compound & space group & case & functional & remark & result \\
\hline
low-density a-InGaZnO4 (ρ = 5.24 g/cm³) & - & O atom (bonded to 1 In, 1 Ga and 2 Zn; 3.03 Å from the defect) at an O vacancy (charge 0; the missing O was bonded to 1 In, 1 Ga and 2 Zn; nearest metals Ga at 1.5 Å, In at 1.9 Å, Zn at 2.4 Å, Zn at 2.5 Å and Zn at 3.6 Å) & r²SCAN & not checked against measurements; a learned potential made the glass; with the core hole its sign may differ & initial-state O 1s binding-energy shift (relative to its element's mean in the defect-free film) 0.12 eV; initial-state O 1s binding-energy shift (relative to the same atom without the defect) 0.07 eV \\
a Si dangling bond (backed by three Si) near the interface of SiO2 on Si(001) (model 3) & - & 0.8 Å into the Si from interface 2, total charge -1, reaction: Si-H + H in a bond of the channel → bare Si + H2 & HISS & one path at one site in one model; the bonds that change differ from those named; the same calculation in HSE06 missed its lab check & energy of the transition state relative to the neutral dangling bond alone, H2 in the gas and an electron at the conduction edge of Si 1.19 eV \\
HfN & Fm-3m & Al migration by the vacancy mechanism, on Hf's site, paired with a vacancy of Hf & RPBE on r2SCAN geometries & not checked against measurements; activation energies built on it missed their lab check & migration barrier (in all three dimensions) 3.92 eV; top of the highest hop in which the guest moves (above the lowest guest-vacancy pair) 1.79 eV \\
oxygen vacancy with incorporated chlorine near the interface between amorphous Al2O3 and the amorphous InGaZnO4 beneath it & - & d_int = 1.5 Å (in a-InGaZnO4, from interface #1) & HSE & one site in one model & net spin moment (charge state +1) 0.00 μB; length of the Cl atom's shortest bond, to Ga (charge state +1) 2.327 Å; intrinsic atomic orbital (IAO) charge of the Cl atom (charge state +1) -0.14 e \\
gas-phase dissociative electron attachment e⁻ + Y(tBu)Cl2 → YCl2 + tBu⁻ & - & - & ωB97M-V//ωB97X-D3(BJ) & not checked against measurements & thermochemical threshold energy at 0 K 2.69 eV \\
4H-SiC & P63mc & (B_C–F_i) defect complex, ground-state structure at each charge state q & DD-r2SCAN & not checked against measurements & relaxation volume (charge 0) 14.3 Å³; slope of the formation energy with tensile biaxial strain in the (001) plane (charge 0) -205 meV/%; slope of the formation energy with tensile strain under uniaxial stress along [100] (charge 0, minimum over orientations) -89 meV/%; slope of the formation energy with tensile strain under uniaxial stress along [100] (charge 0, maximum over orientations) -78 meV/% \\
t-Hf0.5Zr0.5O2 (101) slab in vacuum (P42/nmc, 6 cation layers) & - & indexed on a 3.6 × 3.6 × 5.2 Å cell, Hf and Zr in alternate planes, bare, doped with 2 N for O and 1 O vacancy per 45 Å² cell, dopants in the second cation layer & one-shot HSE06 on r2SCAN+rVV10 orbitals and geometries & not checked against measurements; the doped film is only metastable; the k-mesh can miss a band edge & ionisation energy (face near the dopants) 6.57 eV; ionisation energy (far face) 7.61 eV; electron affinity (face near the dopants) 1.63 eV; electron affinity (far face) 2.67 eV; calculated band gap (counting any surface states) 4.94 eV \\
a-InGaZnO (In:Ga:Zn = 2:3:1) & - & In atom (neighbours O at 2.04, 2.06, 2.06, 2.13 and 2.64 Å; nearest metal Zn at 2.81 Å; 4.97 Å from the defect) at an O vacancy (charge +1; the missing O was bonded to 2 In and 1 Ga; nearest metals Ga at 1.8 Å, In at 2.5 Å, In at 2.5 Å, Zn at 2.9 Å and Ga at 3.0 Å) & LAK on r2SCAN geometries & not checked against measurements; a learned potential made the glass; it may ionize in a larger cell; the isotropic part lacks core polarization; this form is never the stable one in HSE06 & isotropic ¹¹⁵In hyperfine coupling 264 MHz; principal ¹¹⁵In hyperfine value (smallest in size) 259 MHz; principal ¹¹⁵In hyperfine value (middle in size) 259 MHz; principal ¹¹⁵In hyperfine value (largest in size) 275 MHz \\
clean RuO2(110) surface with an adsorbed Ir_3 cluster & - & most stable configuration found, no reaction with the surface & r2SCAN+rVV10 & this method missed its lab check; rests on an intact structure that is metastable against reacting with the surface; the slab's magnetism may be an artefact & binding energy per atom against isolated adatoms (positive if bound) 1.18 eV; energy to detach one atom as an isolated adatom 2.04 eV \\
an O vacancy with added 2 H near the interface of amorphous Al2O3 on amorphous InGaZn4O7 & - & 0.2 Å into the amorphous Al2O3 from interface 1 & HISS & one site in one model; a nearby site is lower; a lower state of another sort isn't counted; not checked against measurements & binding energy (positive if bound) relative to 2 free H atoms (charge +1 before and after) 3.22 eV \\
aqueous conversion of [Co(SO4)(H2O)5]⁺ (octahedral, singlet, ligand bound by 1 sulfuryl O) to [Co(HSO4)(OH)(H2O)4]⁺ (octahedral, quintet, ligand bound by 1 sulfuryl O, protonated at sulfuryl O) & - & balanced by liquid water; ligand, in any protonation state: sulfate & r2SCAN-D4/SMD//B3LYP-D4 with no outer waters & not checked against measurements & standard Gibbs energy change at 25 °C 35.4 kJ/mol \\
the gas-phase dissociative ionization e⁻ + ZrMe4 → ZrMe3 + CH3⁺ + 2 e⁻ & - & - & B2GP-PLYP-D3(BJ)//ωB97X-D3(BJ) & not checked against measurements & thermochemical threshold energy at 0 K 12.96 eV \\
Al & Fm-3m & stretched along [111] with all other stress components relaxed to a constant 8 GPa hydrostatic pressure, stress and strain in excess of their hydrostatic values & RPBE & past the first instability in r2SCAN & true tensile stress (at 35% tensile strain) 18.0 GPa; true tensile stress (at 37.5% tensile strain) 18.0 GPa; true tensile stress (at 40% tensile strain) 18.0 GPa; true tensile stress (at 42.5% tensile strain) 17.9 GPa; true tensile stress (at 45% tensile strain) 17.7 GPa; true tensile stress (at 47.5% tensile strain) 17.5 GPa \\
Fd-3m Si with [N_Si] = 1.5×10²¹ cm⁻³ (3.12% of lattice sites) & - & periodic dopant array, charge state q = 0, cell fixed to the undoped r2SCAN lattice, local symmetry 3m, no SOC & HSE06 on r2SCAN geometries & not checked against measurements; another form is close in energy, and other methods may prefer it & share of the conduction band edge on N 5.6 %; spin splitting of the conduction band edge (minority minus majority) -0.285 eV \\
Cu(100), with half a layer of Cl in fourfold hollows (c(2×2)) & - & reaction BuSH → SBu* + H* (by S-H scission, on the surface's metal atoms; BuSH = butanethiol), 1.01 nm² periodic slab model & rev-vdW-DF2//r2SCAN+rVV10 & r2SCAN+rVV10 missed its lab check on barriers; other bonds change too & activation barrier (from the adsorbed state) 1.55 eV; transition-state energy (relative to the separated reactants) 1.16 eV \\
the gas-phase oxygen transfer CrO2Cl2 + CO → CrOCl2 + CO2 & - & - & ωB97M-V//ωB97X-D3(BJ) & this method missed its lab check on transition metals' reaction enthalpies & reaction enthalpy at 298 K -218.5 kJ/mol; Gibbs energy of reaction at 100 °C and 1 bar -225.1 kJ/mol; Gibbs energy of reaction at 200 °C and 1 bar -226.5 kJ/mol; Gibbs energy of reaction at 300 °C and 1 bar -227.9 kJ/mol; Gibbs energy of reaction at 400 °C and 1 bar -229.2 kJ/mol \\